[DFT-PBEsol] rhombohedral CdTlP3O6 [R3, #146] (remark: without LO-TO splitting): highest phonon wavenumber at q = 0 (without LO–TO splitting) = 1058 cm-1
[BEEF-vdW] ScAuTe2 [R-3m]: directionally averaged hole effective mass (harmonic mean) = 0.269 m_e, G_H = 9.50 GPa, Hill-averaged Young's modulus = 26.22 GPa, single-crystal elastic constant C11 = 41.19 GPa, single-crystal elastic constant C12 = 18.08 GPa